Q: What does harmonic transition-state theory on rev-vdW-DF2 give for the reaction CH2CHCH* → CHCHCH* + H* on Si-terminated NiSi2(111) (remark: this method missed its lab check on barriers)?
A: The log10(k_f/s⁻¹) at 200 °C is 1.8, the log10(k_f/s⁻¹) at 300 °C is 3.7, the log10(k_f/s⁻¹) at 400 °C is 5.1 and the log10 of the reverse rate constant in s⁻¹ at 300 °C, per site at unit coverages is 5.9.

Task: estimate the transition-state theory on optB88-vdW//r²SCAN+rVV10 result for the reaction HfCp(NMe2)3 → C11H22HfN3* + H* (by C-H scission; HfCp(NMe2)3 = (cyclopentadienyl)tris(dimethylamido)hafnium) at a full inhibitor layer of 1,2,4-triazole (bound by triazole → C2H3N3*; 2.7 per nm²) on bare W(110) (1.48 nm² cell, gas at 10 Pa) (remark: not checked against measurements; a product has no bond to the surface, and might desorb; with estimated vibrations).
Answer: log10 of the rate constant of the reverse reaction in s⁻¹ at 250 °C 10.9

Task: estimate the optB88-vdW//rev-vdW-DF2 result for the reaction 13/2 Mo(s) + CH3CH(CH3)OH(g) → 3 Mo2C(s) + 1/2 MoO2(s) + 4 H2(g) (remark: not checked against measurements).
Answer: E_elec(products) − E_elec(reactants) -1.47 eV, ΔG at 200 °C with each gas at 1 bar -3.83 eV, ΔG at 300 °C with each gas at 1 bar -4.13 eV and ΔG at 400 °C with each gas at 1 bar -4.45 eV

Q: What does DFT (PBEsol) give for Co at the Ru position (Co_{Ru}) in ruthenium monosilicide (#221) (remark: it's magnetic in only some functionals)?
A: The on-site magnetic moment of the Co point defect, component along the net moment of the supercell is 0.00 μ_B.

Task: estimate the rev-vdW-DF2//r²SCAN+rVV10 result for SOCl₂ on low-cristobalite SiO₂(101) with OSiMe3 and OH densities of 2.4 and 2.4 per nm², respectively (coverage 0.61 per nm², intact) (remark: not checked against measurements; distant slab atoms move, so it may depend on the cell's size; one of several forms of this termination; at best metastable, as a reacted form is lower in r2SCAN+rVV10).
Answer: adsorption energy (negative if bound) -0.44 eV

Q: What does HSE06 on r²SCAN geometries give for a Zn atom (bonded to 4 O at 1.86 to 2.12 Å) in amorphous InGaZnO4 of low density (5.24 g/cm³) (defect-free, quenched sample 3) (remark: such values missed their lab check; a learned potential made the glass)?
A: The zinc-67 quadrupolar coupling C_Q is 26.6 MHz.

Q: What does transition-state theory on optB88-vdW//r²SCAN+rVV10 give for the reaction Mo(NMe2)4 → Mo(NMe2)3* + NMe2* (with one of the surface's OH pulled off it and onto the Mo in the product's settled form, so that the unit has no bond to the surface; Mo(NMe2)4 = tetrakis(dimethylamido)molybdenum) on non-crystalline Al₂O₃ with 7.2 surface OH groups per square nanometer (1.11 nm² cell, gas at 10 Pa) (remark: r2SCAN+rVV10 missed its lab check on sticking probabilities; a higher saddle may lie on the way; a lower, reacted state exists; a product has no bond to the surface, and might desorb; a structure isn't fully relaxed; crowded by its periodic images; one patch of a glass that a learned potential made; other bonds change too; the product can fall back, so it assumes a further step that takes 1 s; the slab has a lower form; with estimated vibrations)?
A: The base-10 logarithm of the per-site net rate in s⁻¹ at 150 °C, assuming no competing reactions is -9.6, the base-10 logarithm of the per-site net rate in s⁻¹ at 250 °C, assuming no competing reactions is -11.2, the base-10 logarithm of the per-site net rate in s⁻¹ at 350 °C, assuming no competing reactions is -12.4 and the base-10 logarithm of the per-site net rate in s⁻¹ at 450 °C, assuming no competing reactions is -13.2.

Task: estimate the ωB97X-D3(BJ) result for gaseous MoCl5(SH)⁺ (doublet, rearranged, cation of: pentachloro(sulfanyl)molybdenum).
Answer: net atomic charge of molybdenum in the Hirshfeld scheme 0.68 e, Hirshfeld q_min(Cl) -0.01 e, highest net charge on an individual chlorine atom from Hirshfeld population analysis 0.07 e, Hirshfeld spin density on Mo 0.76, lowest Hirshfeld spin population among the chlorine atoms 0.00 and maximum Hirshfeld atomic spin population for Cl 0.10

Task: estimate the PBEsol + Landauer transport result for the C40 NbSi2(0001) / 7 atomic planes of N-terminated rock-salt TiN(111) / C40 NbSi2(0001) junction (listed from the bottom up, matched at 3:7:3 surface cells, strained by up to 3.3%, each crystal's close-packed rows turned from the last one's by 17° then 17°) (remark: the same calculation in r2SCAN missed its lab check on sharp joins of pure metals; an idealized interface).
Answer: resistance–area product (RA) 5.12 fΩ m², mean reflection coefficient for electrons 65.6 % and Landauer conductance divided by cross-sectional area 0.1280 ×10¹⁵ S/m²

Task: estimate the rev-vdW-DF2 result for an adlayer of atomic Br on Si-terminated Mo3Si(110) (1.35 nm² cell) (remark: not checked against measurements; the surface itself rearranges; at best metastable in rev-vdW-DF2).
Answer: mean formation energy per adsorbate at 11.1 per nm², against Br₂(g) -1.05 eV

Q: What does PBEsol on rescaled r²SCAN geometries give for an isolated [111] wire in vacuum, 1.31 nm in diameter, of scandium trialuminide (#221) (56 atoms per repeat, as Al42Sc14, 300 K, current along the wire) (remark: not checked against measurements)?
A: The Sharvin conductance at a Fermi-level offset of -0.2 eV is 4.37 G₀, the Sharvin conductance at a Fermi-level offset of -0.1 eV is 4.37 G₀, the Sharvin conductance at a Fermi-level offset of +0.1 eV is 3.04 G₀ and the Sharvin conductance at a Fermi-level offset of +0.2 eV is 2.23 G₀.

Task: estimate the transition-state theory on r²SCAN-D4//PBE0-D3(BJ) result for the gas-phase reaction SiH2Cl2 + NH3 → SiH2Cl(NH2) + HCl (remark: not checked against measurements; the saddle lies below the separated products; the barrier from the reactants' complex may be much higher).
Answer: log10 of the reaction frequency per molecule (s⁻¹) in 100 Pa of co-reactant at 200 °C -0.9, log10 of the reaction frequency per molecule (s⁻¹) in 100 Pa of co-reactant at 300 °C -0.3 and log10 of the reaction frequency per molecule (s⁻¹) in 100 Pa of co-reactant at 400 °C 0.1

Q: What does DFT (r2SCAN) give for an O atom (bonded to 4 In; 3.57 Å from the defect) at an O vacancy (charge +2; the missing O was bonded to 4 In; nearest metals In at 1.9 Å, In at 2.3 Å, In at 2.6 Å, In at 2.8 Å and In at 3.0 Å) in amorphous In₂O₃ (remark: not checked against measurements; a learned potential made the glass; without the cell's charged background, about 0.2 eV higher per unit of positive charge; with the core hole its sign may differ)?
A: The initial-state O 1s core-level binding energy shift relative to the O average in the defect-free film is 0.02 eV and the initial-state contribution to the O 1s binding energy shift, referenced to the same atom with no defect present is 0.08 eV.

Task: estimate the r²SCAN + Boltzmann transport with a constant mean free path result for MgRh6As4 (P-6m2) (r2SCAN structure) (remark: this method missed its lab check; the bands' parts of the mean Hall coefficient nearly cancel, so unequal scattering could change even its sign).
Answer: ordinary R_H at 295 K (H ∥ a, low-field limit, negative if electron-like) 0.101 ×10⁻¹⁰ m³/C, low-field ordinary Hall coeff. (295 K, B ∥ c, n-type negative) 9.09 ×10⁻¹⁰ m³/C and directionally averaged low-field Hall coefficient R_0 at T = 295 K 3.10 ×10⁻¹⁰ m³/C

Task: estimate the r²SCAN-D4//ωB97X-D3(BJ) result for gaseous MnMe(CO)4 (name: tetracarbonyl(methyl)manganese) (remark: not checked against measurements).
Answer: ionisation energy (vertical) 8.69 eV, E(neutral) − E(anion) with both at the neutral equilibrium geometry 1.91 eV, adiabatic electron affinity EA_ad 2.33 eV and anion vertical detachment energy 2.59 eV

Q: What does transition-state theory on optB88-vdW//r²SCAN+rVV10 give for the reaction Ru(dmpd)2 → C14H21Ru* + H* (by C-H scission; Ru(dmpd)2 = bis(2,4-dimethylpentadienyl)ruthenium) at a full inhibitor layer of acetic acid (bound by AcOH → C2H3O2* + ½ H2; 7.6 per nm²), less one molecule per cell, on bare (0001) face of ruthenium (1.57 nm² cell, gas at 10 Pa) (remark: not checked against measurements; a product has no bond to the surface, and might desorb; with estimated vibrations)?
A: The log10 of the rate constant of the reverse reaction in s⁻¹ at 250 °C is 3.2.

Q: What does HSE06 on r²SCAN geometries give for a Ga atom (neighbours O at 1.80, 1.83, 1.85 and 1.86 Å; nearest metal Ga at 2.80 Å; 2.16 Å from the defect) at an O vacancy (charge +2; the missing O was bonded to 4 Ga; nearest metals Ga at 2.2 Å, Ga at 2.2 Å, Ga at 2.5 Å, Ga at 2.7 Å and Ga at 3.5 Å) in a-InGaO (In:Ga = 1:5) (remark: such values missed their lab check; a learned potential made the glass)?
A: The gallium-71 quadrupolar coupling C_Q is -17.8 MHz and the η_Q is 0.52.

Task: estimate the LAK ΔSCF on r²SCAN geometries result for an O atom (bonded to 2 Hf at 2.00 to 2.03 Å and 1 Ti at 2.15 Å; 2.9 Å from the defect's centre; 2.1 Å into the monoclinic HfO2(001) from the electrode's outer plane) at interstitial N (0.4 Å outside the electrode's outer plane) in a stack of monoclinic HfO₂(001) sandwiched between Ti₃AlC(001) electrodes (remark: atoms' shifts narrowly missed their lab check; one small model of the interface; the stack's own moments are left out).
Answer: ΔE_B(O 1s) relative to the same atom in the defect-free system -0.05 eV

Task: estimate the DFT (r2SCAN) result for an O atom (bonded to 3 Ga; to 4 Ga without the defect; 3.91 Å from the defect) at an O vacancy holding one H (charge -1; as H on metal; the missing O was bonded to 4 Ga; nearest metals Ga at 1.2 Å, Ga at 1.5 Å, Ga at 3.2 Å, Ga at 3.4 Å and Ga at 3.4 Å) in amorphous Ga₂O₃ (remark: not checked against measurements; a learned potential made the glass; metals trap two of the electrons, and in HSE06 such forms are almost never as stable as charge +1; without the cell's charged background, about 0.2 eV higher per unit of positive charge; with the core hole its sign may differ).
Answer: initial-state O 1s core-level binding energy shift relative to the O average in the defect-free film 0.06 eV and initial-state contribution to the O 1s binding energy shift, referenced to the same atom with no defect present -0.25 eV

Q: What does harmonic transition-state theory on RPBE//rev-vdW-DF2 give for the reaction MoO₂Cl₂* + SiI₃* → MoO₂Cl* + SiClI₃* on the Si-terminated tetragonal MoSi₂(112) surface (remark: close to its periodic image, so may depend on the cell's size; only an estimate, as no saddle converged)?
A: The base-10 logarithm of the per-site forward rate constant in s⁻¹ at 200 °C and unit coverages is -3.1, the base-10 logarithm of the per-site forward rate constant in s⁻¹ at 300 °C and unit coverages is -0.3 and the base-10 logarithm of the per-site forward rate constant in s⁻¹ at 400 °C and unit coverages is 1.6.

Task: estimate the PBEsol on HSE06 geometries result for As on Si's site next to a vacancy of Si in 4H-SiC (P63mc) (4H polytype, charge -2, spin 1/2, on the quasi-cubic site of Si and the quasi-cubic site of Si, about C1 symmetry, nucleus: Si with 4 C at 1.83 to 1.90 Å, 1.83 Å from the atom with the most spin) (remark: the isotropic part lacks core polarization).
Answer: ²⁹Si isotropic hyperfine coupling constant 22.6 MHz and silicon-29 dipolar hyperfine coupling constant (A∥ − A_iso)/2 0.35 MHz

Q: What does DFT (r2SCAN) give for an O atom (bonded to 3 In; to 3 In and 1 Zn without the defect; 2.41 Å from the defect) at an O vacancy holding one H (charge -1; as H on metal; the missing O was bonded to 1 In, 2 Ga and 1 Zn; nearest metals Ga at 1.3 Å, In at 1.7 Å, Zn at 2.7 Å, Ga at 3.1 Å and Zn at 3.3 Å) in In-Ga-Zn oxide (amorphous, 2:1:3 metal atomic ratio) (remark: such values missed their lab check; a learned potential made the glass; metals trap two of the electrons, and in HSE06 such forms are almost never as stable as charge +1; the sign means little, as η is near 1)?
A: The ¹⁷O QCC (C_Q) is -3.99 MHz and the η_Q is 0.99.

Q: What does hybrid DFT (HSE06) give for V_O with NH added, near the amorphous HfO₂/amorphous In₂O₃ interface (1.3 Å into the amorphous In2O3 from interface 1) (remark: one site in one model; the glass itself may hold the carrier; the passivant doesn't stay bonded at the defect; includes a wider rearrangement of the stack; this method missed its lab check)?
A: The +4/0 CTL referenced to the VBM of amorphous In₂O₃ is 1.89 eV.

Task: estimate the hybrid DFT (HSE06) result for wurtzite GaN with Sr on 4.17% of the cation sites and Zr on 4.17% of the cation sites (stress-free, one quasi-random Ga44Sr2Zr2N48 cell) (remark: the same calculation in r2SCAN+rVV10 missed its lab check).
Answer: optical dielectric constant normal to the c-axis 5.26 and electronic contribution-only relative permittivity ε_∞,33, 3 ∥ c 5.42